Pd₂V₃ (space group I4/mmm) by PBEsol -> c33 246.1 GPa, c44 76.82 GPa, Poisson's ratio (Voigt–Reuss–Hill average) 0.363, longitudinal sound speed in the polycrystalline material 5.613 km/s, shear sound speed (polycrystalline) 2.606 km/s, Debye temperature ΘD from the average sound velocity 366.1 K
Y2RhNi (space group P4/mmm) by HSE06 -> c33 152.0 GPa, c44 36.03 GPa, Poisson's ratio (Voigt–Reuss–Hill average) 0.337, longitudinal sound speed in the polycrystalline material 4.523 km/s, shear sound speed (polycrystalline) 2.241 km/s, Debye temperature ΘD from the average sound velocity 278.2 K
Ta4WRu3 (space group I4/mmm) by PBEsol -> c33 403.3 GPa, c44 102.0 GPa, Poisson's ratio (Voigt–Reuss–Hill average) 0.345, longitudinal sound speed in the polycrystalline material 4.980 km/s, shear sound speed (polycrystalline) 2.424 km/s, Debye temperature ΘD from the average sound velocity 323.7 K
CaLiCl₃ (space group R3c) by rev-vdW-DF2 -> c33 38.93 GPa, c44 14.88 GPa, Poisson's ratio (Voigt–Reuss–Hill average) 0.290, longitudinal sound speed in the polycrystalline material 4.549 km/s, shear sound speed (polycrystalline) 2.475 km/s, Debye temperature ΘD from the average sound velocity 288.3 K
LaZrCo2 (space group P4/mmm) by PBEsol -> c33 190.2 GPa, c44 4.24 GPa, Poisson's ratio (Voigt–Reuss–Hill average) 0.425
MoTi₅CN₅ (space group P3m1) by PBEsol -> c33 506.8 GPa, c44 219.6 GPa, Poisson's ratio (Voigt–Reuss–Hill average) 0.249, longitudinal sound speed in the polycrystalline material 9.496 km/s, shear sound speed (polycrystalline) 5.492 km/s, Debye temperature ΘD from the average sound velocity 857.8 K
AuCs₂Cl (space group R-3m) by vdW-DF2 -> c33 16.15 GPa, c44 10.05 GPa, Poisson's ratio (Voigt–Reuss–Hill average) 0.302, longitudinal sound speed in the polycrystalline material 2.131 km/s, shear sound speed (polycrystalline) 1.134 km/s, Debye temperature ΘD from the average sound velocity 103.8 K
Ni₂ScSi₂ (space group I4/mmm) by PBEsol -> c33 252.0 GPa, c44 80.26 GPa, Poisson's ratio (Voigt–Reuss–Hill average) 0.317, longitudinal sound speed in the polycrystalline material 6.728 km/s, shear sound speed (polycrystalline) 3.481 km/s, Debye temperature ΘD from the average sound velocity 486.3 K
InRhHf₄ (space group P4/mmm) by PBEsol -> c33 143.8 GPa, c44 83.51 GPa, Drude plasma energy ħω_p averaged over directions 3.724 eV, basal-plane Drude plasma energy ħω_p 4.266 eV, ħω_p,c 2.282 eV, orientation-averaged ρλ product 15.92 10⁻¹⁶ Ω m²
CdCaO₂ (space group P3₁21) by PBEsol -> c33 123.5 GPa, c44 16.43 GPa, Poisson's ratio (Voigt–Reuss–Hill average) 0.396, longitudinal sound speed in the polycrystalline material 5.013 km/s, shear sound speed (polycrystalline) 2.076 km/s, Debye temperature ΘD from the average sound velocity 277.8 K
CaLuS2 (space group P63/mmc) by PBEsol -> c33 148.9 GPa, c44 57.91 GPa, Poisson's ratio (Voigt–Reuss–Hill average) 0.237, longitudinal sound speed in the polycrystalline material 5.120 km/s, shear sound speed (polycrystalline) 3.007 km/s, Debye temperature ΘD from the average sound velocity 363.4 K
Ir₂LaB₂N (space group I4/mmm) by PBEsol -> c33 360.4 GPa, c44 90.96 GPa, Drude plasma energy ħω_p averaged over directions 3.787 eV, basal-plane Drude plasma energy ħω_p 3.724 eV, ħω_p,c 3.910 eV, orientation-averaged ρλ product 21.52 10⁻¹⁶ Ω m²
AlZn₂AuY₄ (space group R-3m) by PBEsol -> c33 141.2 GPa, c44 31.96 GPa, Poisson's ratio (Voigt–Reuss–Hill average) 0.294, longitudinal sound speed in the polycrystalline material 4.282 km/s, shear sound speed (polycrystalline) 2.314 km/s, Debye temperature ΘD from the average sound velocity 273.5 K
MgCd2S2Se (space group I-4m2) by r2SCAN -> c33 67.11 GPa, c44 25.20 GPa, Poisson's ratio (Voigt–Reuss–Hill average) 0.363, longitudinal sound speed in the polycrystalline material 4.354 km/s, shear sound speed (polycrystalline) 2.017 km/s, Debye temperature ΘD from the average sound velocity 229.8 K
HfYN (space group P-6m2) by PBEsol -> c33 223.5 GPa, c44 53.46 GPa, Poisson's ratio (Voigt–Reuss–Hill average) 0.239, longitudinal sound speed in the polycrystalline material 4.949 km/s, shear sound speed (polycrystalline) 2.897 km/s, Debye temperature ΘD from the average sound velocity 371.4 K
Ag₃Te₂ (space group P4mm) by PBEsol -> c33 84.99 GPa, c44 7.68 GPa, Drude plasma energy ħω_p averaged over directions 3.576 eV, basal-plane Drude plasma energy ħω_p 3.799 eV, ħω_p,c 3.083 eV, orientation-averaged ρλ product 22.26 10⁻¹⁶ Ω m²
Sn2GePb5 (space group R3m) by PBEsol -> c33 58.46 GPa, c44 11.41 GPa, Poisson's ratio (Voigt–Reuss–Hill average) 0.346, longitudinal sound speed in the polycrystalline material 2.593 km/s, shear sound speed (polycrystalline) 1.258 km/s, Debye temperature ΘD from the average sound velocity 126.1 K
Sn₂GaMgBa (space group I-4m2) by PBEsol -> c33 56.79 GPa, c44 7.04 GPa, Poisson's ratio (Voigt–Reuss–Hill average) 0.384, longitudinal sound speed in the polycrystalline material 3.135 km/s, shear sound speed (polycrystalline) 1.361 km/s, Debye temperature ΘD from the average sound velocity 151.2 K
Al₃Cu₃Rh₂ (space group P-62m) by PBEsol -> c33 272.4 GPa, c44 67.68 GPa, Poisson's ratio (Voigt–Reuss–Hill average) 0.339, longitudinal sound speed in the polycrystalline material 5.625 km/s, shear sound speed (polycrystalline) 2.774 km/s, Debye temperature ΘD from the average sound velocity 390.2 K
Al₃CoLa₃Si₂ (space group P-62m) by PBEsol -> c33 153.5 GPa, c44 80.25 GPa, Poisson's ratio (Voigt–Reuss–Hill average) 0.244, longitudinal sound speed in the polycrystalline material 5.259 km/s, shear sound speed (polycrystalline) 3.060 km/s, Debye temperature ΘD from the average sound velocity 367.3 K
BaCa2MgO (space group P4/mmm) by WC -> c33 70.59 GPa, c44 27.67 GPa, Poisson's ratio (Voigt–Reuss–Hill average) 0.257, longitudinal sound speed in the polycrystalline material 4.685 km/s, shear sound speed (polycrystalline) 2.679 km/s, Debye temperature ΘD from the average sound velocity 297.2 K
Ru₂Nb (space group P6₃/mmc) by PBEsol -> c33 477.6 GPa, c44 56.93 GPa, Drude plasma energy ħω_p averaged over directions 6.025 eV, basal-plane Drude plasma energy ħω_p 6.427 eV, ħω_p,c 5.126 eV, orientation-averaged ρλ product 6.406 10⁻¹⁶ Ω m²
AgTaGe₂ (space group P4/nmm) by PBEsol -> c33 201.0 GPa, c44 59.13 GPa, Poisson's ratio (Voigt–Reuss–Hill average) 0.321, longitudinal sound speed in the polycrystalline material 4.554 km/s, shear sound speed (polycrystalline) 2.340 km/s, Debye temperature ΘD from the average sound velocity 307.3 K
BiInCu (space group P6₃mc) by HSE06 -> c33 64.95 GPa, c44 22.99 GPa, Poisson's ratio (Voigt–Reuss–Hill average) 0.356, longitudinal sound speed in the polycrystalline material 2.975 km/s, shear sound speed (polycrystalline) 1.406 km/s, Debye temperature ΘD from the average sound velocity 163.2 K